DFT results

With RPBE, we obtain for the (116) surface of CoPd7 in I4/mmm a surface formation energy of 1.24 J/m².
With r²SCAN, we obtain for the BiO4P(101) surface in I41/amd a surface formation energy of 0.56 J/m².
Calculations on the Ga2Hf2N(0001) surface in P63/mmc with r²SCAN yield a surface formation energy of 1.29 J/m².
Calculations on the BiSc5Te4(010) surface in Immm with r2SCAN+rVV10 yield a surface formation energy of 0.58 J/m².
With r2SCAN+rVV10, we obtain for the (110) surface of Ba2SrAs2 in P21/c (remark: perhaps lowered by a distortion) a surface formation energy of 0.66 J/m².
With GGA-PBEsol, we obtain for the (10-10) surface of Ta6CN2 in P-31m a surface formation energy of 3.19 J/m².
With r²SCAN, we obtain for the CsS6TaTi2(0001) surface in P-62m a surface formation energy of 0.23 J/m².
Calculations on the C11b NbSi2(105) surface with r²SCAN yield a surface formation energy of 1.85 J/m².
With r²SCAN, we obtain for the (100) surface of Co16Si7BP8 in P1 (no spin) a surface formation energy of 2.18 J/m².
Calculations on the (10-10) surface of SrSi4O9 in P-6c2 with r²SCAN (remark: may be polar) yield a surface formation energy of 1.58 J/m².
With r2SCAN+rVV10, we obtain for the (211) surface of coloradoite (HgTe) a surface formation energy of 0.30 J/m².
Calculations on the GeHf(001) surface in Pnma with r²SCAN yield a surface formation energy of 1.34 J/m².